Calculations on the N_O defect in amorphous InGaZnO₄ with a low mass density of 4.75 g cm⁻³ (in place of an O atom that was bonded to Ga at 1.83 and 1.85 Å and Zn at 1.90 Å, Fermi level at the bottom of the conduction band, with 1/2 N₂ and 1/2 O₂ as references) with DD-PBE0 (remark: a learned potential made the glass; not checked against measurements, and a related check on crystals missed; one site in one model) yield a ΔE_f (charge -1) of 3.89 eV.
With RPBE//rev-vdW-DF2, we obtain for Ru(CH3C(O)CHC(CH2)O)(acac)2 adsorbed on Ru(0001) (acac: acetylacetonate) (remark: the same calculation in rev-vdW-DF2 missed its lab check; close to its periodic image, so may depend on the cell's size) a formation energy (reference phases: Ru(s), CH₄(g), H₂O(g), H₂(g)) of 21.06 eV.
Calculations on atomic H on C-precovered Mo(110) (5.3 C/nm²) (lateral cell area: 1.12 nm²) with optB88-vdW//rev-vdW-DF2 (remark: the same calculation in rev-vdW-DF2 missed its lab check on clean surfaces; the surface itself rearranges; the layer rearranges into a lower form than its reference) yield an energy of formation from H₂(g) of -0.82 eV and a change in E_ads with respect to the pristine surface (positive = less strongly bound) of -0.15 eV.
With r²SCAN+rVV10//rev-vdW-DF2, we obtain for the cyclo-C(CH₂CH₃)(O)CHCCHCH adsorption structure on Ir(211) (remark: the same calculation in rev-vdW-DF2 missed its lab check) a formation energy relative to CH₄(g), H₂O(g) and H₂(g) of 6.66 eV.
Calculations on BOC(CF₃)(CHC(CF₃)(O))(ads) on Rh(111) with optB88-vdW//rev-vdW-DF2 (remark: the same calculation in rev-vdW-DF2 missed its lab check) yield a formation energy with respect to gaseous BH₃, H₂O, CH₄, HF and H₂ of 5.91 eV.
Calculations on CH3CH(CH3)NC(CH3)NC(CH2)CH2 adsorbed on Cu(111) with rev-vdW-DF2 (remark: this method missed its lab check) yield a formation energy relative to CH₄(g), NH₃(g) and H₂(g) of 7.44 eV.
Calculations on the O-site F dopant in amorphous InGaZnO (In/Ga/Zn = 5/1/3) (fourfold-coordinated O site, originally 1.92 Å from Ga, 2.14 Å from Zn, 2.26 and 2.28 Å from two In, Fermi level at the bottom of the conduction band, ½F₂ and ½O₂ as references) with r²SCAN (remark: a learned potential made the glass; not checked against measurements; one site in one model) yield a ΔE_f (charge +1) of -0.88 eV.
With r²SCAN+rVV10//rev-vdW-DF2, we obtain for Al(Me-amd)(CH3) adsorbed on Al/Ir-terminated IrAl(110) (Me-amd: N,N'-dimethylacetamidinate) (remark: the same calculation in rev-vdW-DF2 missed its lab check) a formation energy (reference phases: Al(s), CH₄(g), NH₃(g), H₂(g)) of 2.21 eV.
With optB88-vdW//rev-vdW-DF2, we obtain for Al(N(CH3)3) adsorbed on Al-terminated γ-TiAl(110) (remark: the same calculation in rev-vdW-DF2 missed its lab check) a formation energy (reference phases: Al(s), CH₄(g), NH₃(g), H₂(g)) of 1.47 eV.
With rev-vdW-DF2, we obtain for Sc(CH3CH(CH2)CH3)I2 adsorbed on Al/Sc-terminated Al3Sc(111) (remark: this method missed its lab check) a formation energy (reference phases: Sc(s), CH₄(g), HI(g), H₂(g)) of -3.25 eV.